crystal & space group & system & theory & remark & result \\
\hline
Co & #194 & freestanding 0.74-nm-thick (11-20)-oriented thin film, at 300 K, for charge transport in the [0001] direction in a slab of 6 atomic planes & RPBE on rescaled PBEsol geometries & not checked against measurements & G_ball/W 9.61 G₀/nm; area-normalized ballistic conductance 0.987 ×10¹⁵ S/m²; ballistic conductance per unit area normalised by its bulk value 0.739; conductivity relative to bulk at the same constant relaxation time 0.846; percentage of ballistic conductance carried by majority-spin electrons 49 % \\
Pt & #225 & freestanding 2.26-nm-thick (111)-oriented thin film, at 300 K, for charge transport in the [1-21] direction in a slab of 10 atomic planes & r2SCAN on rescaled PBEsol geometries & not checked against measurements & ballistic conductance per unit width at E − EF = -0.2 eV 51.2 G₀/nm; ballistic conductance per unit width at E − EF = -0.1 eV 53.4 G₀/nm; ballistic conductance per unit width at E − EF = +0.1 eV 43.3 G₀/nm; ballistic conductance per unit width at E − EF = +0.2 eV 37.1 G₀/nm \\
Cu & #225 & freestanding 1.24-nm-thick (111)-oriented thin film, at 300 K, for charge transport in the [10-1] direction in a slab of 6 atomic planes & DFT (r2SCAN) & not checked against measurements & ballistic conductance per unit width at E − EF = -0.2 eV 18.7 G₀/nm; ballistic conductance per unit width at E − EF = -0.1 eV 19.0 G₀/nm; ballistic conductance per unit width at E − EF = +0.1 eV 19.6 G₀/nm; ballistic conductance per unit width at E − EF = +0.2 eV 20.0 G₀/nm \\
Al3Sc & #221 & freestanding 1.89-nm-thick (111)-oriented thin film, at 300 K, for charge transport in the [10-1] direction in a slab of 8 atomic planes & PBEsol on rescaled r2SCAN geometries & not checked against measurements & ballistic conductance per unit width at E − EF = -0.2 eV 11.0 G₀/nm; ballistic conductance per unit width at E − EF = -0.1 eV 11.0 G₀/nm; ballistic conductance per unit width at E − EF = +0.1 eV 8.64 G₀/nm; ballistic conductance per unit width at E − EF = +0.2 eV 9.45 G₀/nm \\